rev-vdW-DF2 predicts that RuO4/Pt(111), clean surface (coverage 0.94 per nm², intact) has a shortest bond from adsorbate O to surface Pt of 2.04 Å.